Calculated properties

Formula	Space group	Method	Remark	Formation energy [eV per atom]	measured
GeSc2Se2Te2	I-4m2, No. 119	AM05	doubtful: it includes the strain energy of another functional's geometry	-0.96	-
Hf6Ni16Si7	Fm-3m, No. 225	DFT-PBE	-	-0.78	-
SrCuP	P63/mmc, No. 194	DFT-PBE	doubtful: it includes the strain energy of another functional's geometry	-0.83	-
zinc blende SnGe	-	DFT-PBEsol	-	0.03	-
Zn3SSeTe	P3m1	SevenNet-0 (machine-learned potential)	-	-0.35	-
Mg2PbBiBr3	P4/mmm, No. 123	DFT (LDA)	-	-0.92	-
CaHfPd10	P6/mmm, No. 191	PET-OMat-S (machine-learned potential)	-	-0.30	-
Li13Al5	P-3m1	DFT-PBEsol	-	-0.11	-
TlI-type AgCl	Cmcm, No. 63	DFT-r2SCAN	-	-0.59	AgCl (cerargyrite, Fm-3m): formation enthalpy -127.07 kJ/mol (298 K)
TiZrN2	P-6m2	PET-OMat-S (machine-learned potential)	-	-1.66	-
CuAl3	Pm-3m, No. 221	DFT-PBE	-	-0.04	-
Pd3FeSn2	Pnma	DFT-PBE	-	-0.28	-
HfMoC	Pnma, No. 62	DFT-r2SCAN	doubtful: it includes the strain energy of another functional's geometry	-0.47	-
TlInAsI	Fmmm, No. 69	DFT-PBE	-	-0.20	-
LaAlGa2S6	P4/mmm, No. 123	SevenNet-l3i5 (machine-learned potential)	-	-0.53	-
Zr4TiN5	C2/m	DFT-PBE	-	-1.73	-